{"formula": "Ba(IO3)2·H2O", "sg": "C2/c, No. 15", "xc": "r²SCAN", "density [g/cm³]": 4.66, "energy above competing phases [meV/atom]": 0, "cohesive energy [eV/atom]": 3.54, "experiment": "density = 4.657 g/cm³ (monoclinic, 291 K)"}
{"formula": "Bi2I10Sn3Sr2", "sg": "R3m, No. 160", "xc": "r2SCAN+rVV10", "density [g/cm³]": 5.21, "energy above competing phases [meV/atom]": 27, "cohesive energy [eV/atom]": 2.93}
{"formula": "BeCu2GeTe4", "sg": "I-4, No. 82", "xc": "r2SCAN+rVV10", "density [g/cm³]": 5.92, "energy above competing phases [meV/atom]": 10, "cohesive energy [eV/atom]": 3.47}
{"formula": "N6ThW2Y", "sg": "Imm2, No. 44", "xc": "PBE", "density [g/cm³]": 10.41, "energy above competing phases [meV/atom]": -50, "cohesive energy [eV/atom]": 6.93, "states at Fermi level [per eV per atom]": 0.16}
{"formula": "BFeNdNi3", "sg": "Cmmm, No. 65", "xc": "r²SCAN", "density [g/cm³]": 8.24, "energy above competing phases [meV/atom]": 86, "states at Fermi level [per eV per atom]": 0.70}
{"formula": "CeAcSc2O6", "sg": "Pmc21", "xc": "r2SCAN+U", "density [g/cm³]": 6.78, "energy above competing phases [meV/atom]": 7}
{"formula": "F6MnNaRb2", "sg": "I4/mmm, No. 139", "xc": "r2SCAN+U", "density [g/cm³]": 4.01, "energy above competing phases [meV/atom]": -34}
{"formula": "TiHg", "sg": "P4/mmm", "xc": "r²SCAN", "density [g/cm³]": 11.12, "energy above competing phases [meV/atom]": -30, "cohesive energy [eV/atom]": 2.70, "states at Fermi level [per eV per atom]": 0.59}
{"formula": "CuFeO2", "sg": "I-42d, No. 122", "xc": "r2SCAN+U", "density [g/cm³]": 5.36, "experiment": "CuFeO2 (delafossite, R-3m): density = 5.41 g/cm³ (natural mineral)"}
{"formula": "AsPdSc", "sg": "P-62m, No. 189", "xc": "r²SCAN", "density [g/cm³]": 7.30, "cohesive energy [eV/atom]": 4.87, "states at Fermi level [per eV per atom]": 0.134}
{"formula": "GaH3O3", "sg": "Cc, No. 9", "case": "no spin", "xc": "r2SCAN+rVV10", "density [g/cm³]": 4.05, "cohesive energy [eV/atom]": 4.12, "experiment": "GaH3O3 (söhngeite, Im-3): density = 3.847 g/cm³ (X-ray density)"}
{"formula": "BiP2S6Tl", "sg": "P21, No. 4", "xc": "r²SCAN", "density [g/cm³]": 4.44, "energy above competing phases [meV/atom]": -11, "cohesive energy [eV/atom]": 3.32}
{"formula": "BRe3", "sg": "Cmcm, No. 63", "xc": "r²SCAN", "density [g/cm³]": 19.20, "cohesive energy [eV/atom]": 7.43, "states at Fermi level [per eV per atom]": 0.54, "experiment": "density = 19.4 g/cm³"}
{"formula": "CsAu3S2", "sg": "R-3m", "xc": "r²SCAN", "density [g/cm³]": 5.95, "energy above competing phases [meV/atom]": 49, "cohesive energy [eV/atom]": 3.33}
{"formula": "CoF3", "sg": "R-3c, No. 167", "xc": "r2SCAN+rVV10", "density [g/cm³]": 4.20, "energy above competing phases [meV/atom]": -127, "cohesive energy [eV/atom]": 4.09, "experiment": "density = 3.88 g/cm³ (hexagonal), cohesive energy = 3.77 eV per atom (heats of formation)"}
{"formula": "AuCsTe3Th", "sg": "Cmcm, No. 63", "xc": "r2SCAN+rVV10", "density [g/cm³]": 7.22, "energy above competing phases [meV/atom]": -42, "cohesive energy [eV/atom]": 4.26}
{"formula": "KSi2N3", "sg": "Cmc21", "xc": "r2SCAN+rVV10", "density [g/cm³]": 3.41, "energy above competing phases [meV/atom]": 11, "cohesive energy [eV/atom]": 5.34}
{"formula": "BeKP", "sg": "P213, No. 198", "xc": "r²SCAN", "density [g/cm³]": 2.18, "energy above competing phases [meV/atom]": 228, "cohesive energy [eV/atom]": 3.05}
{"formula": "BLiPt3", "sg": "P-62m, No. 189", "xc": "PBE", "density [g/cm³]": 14.25, "energy above competing phases [meV/atom]": -85, "cohesive energy [eV/atom]": 5.41, "states at Fermi level [per eV per atom]": 0.34}
{"formula": "Ca5NiZn2", "sg": "Fmmm, No. 69", "xc": "r²SCAN", "density [g/cm³]": 2.90, "energy above competing phases [meV/atom]": 12, "cohesive energy [eV/atom]": 2.39, "states at Fermi level [per eV per atom]": 0.80}
{"formula": "cristobalite-type AsBO4", "xc": "r²SCAN", "density [g/cm³]": 3.63, "energy above competing phases [meV/atom]": -60, "cohesive energy [eV/atom]": 5.23, "experiment": "density = 3.64 g/cm³ (tetragonal, 298 K)"}
{"formula": "Ni3S2", "sg": "R-3c", "xc": "r²SCAN", "density [g/cm³]": 6.16, "states at Fermi level [per eV per atom]": 0.519, "experiment": "Ni3S2 (heazlewoodite, R32): density = 5.82 g/cm³ (directly measured, natural mineral)"}
{"formula": "S3Zr", "sg": "P21/m, No. 11", "xc": "r²SCAN", "density [g/cm³]": 3.59, "energy above competing phases [meV/atom]": -74, "cohesive energy [eV/atom]": 5.06, "experiment": "density = 3.66 g/cm³ (monoclinic, 298 K)"}
{"formula": "Mn2As", "sg": "P4/nmm", "xc": "r2SCAN+rVV10", "density [g/cm³]": 6.78, "energy above competing phases [meV/atom]": -42, "cohesive energy [eV/atom]": 3.71, "states at Fermi level [per eV per atom]": 0.36}
{"formula": "Ti2TlCBi2", "sg": "P63/mmc", "xc": "r²SCAN", "density [g/cm³]": 9.32, "cohesive energy [eV/atom]": 4.37, "states at Fermi level [per eV per atom]": 0.54}
{"formula": "As4GeTe7", "sg": "P-3m1, No. 164", "xc": "optB86b-vdW", "density [g/cm³]": 6.33, "energy above competing phases [meV/atom]": 1}
{"formula": "orthorhombic GeS", "xc": "r2SCAN+rVV10", "density [g/cm³]": 4.12, "energy above competing phases [meV/atom]": 20, "cohesive energy [eV/atom]": 3.85, "experiment": "density = 4.24 g/cm³ (orthorhombic), cohesive energy = 715 kJ/mol (heats of formation)"}
{"formula": "Sc2O2S", "sg": "P63/mmc", "xc": "r²SCAN", "density [g/cm³]": 3.78, "energy above competing phases [meV/atom]": -34, "cohesive energy [eV/atom]": 6.68}
{"formula": "Cr2Te2I", "sg": "Pnma", "xc": "r2SCAN+rVV10", "density [g/cm³]": 5.92, "energy above competing phases [meV/atom]": 59, "cohesive energy [eV/atom]": 3.23, "states at Fermi level [per eV per atom]": 0.43}
{"formula": "SnTa2V", "sg": "P42/mmc, No. 131", "xc": "r²SCAN", "density [g/cm³]": 12.43, "cohesive energy [eV/atom]": 6.01, "states at Fermi level [per eV per atom]": 1.09}
{"formula": "Cs4FeO3", "sg": "P-1, No. 2", "xc": "r2SCAN+rVV10", "density [g/cm³]": 5.10, "energy above competing phases [meV/atom]": -16, "cohesive energy [eV/atom]": 3.51}
{"formula": "C2K2O5", "sg": "C2, No. 5", "xc": "r²SCAN", "density [g/cm³]": 2.35, "energy above competing phases [meV/atom]": 11, "cohesive energy [eV/atom]": 5.20}